DFT results

- MnNbPdSe4 in No. 8: r2SCAN electronic density of states at the Fermi level N(EF) 0.47 per eV per atom
- MnGaB in No. 65: r2SCAN electronic density of states at the Fermi level N(EF) 0.27 per eV per atom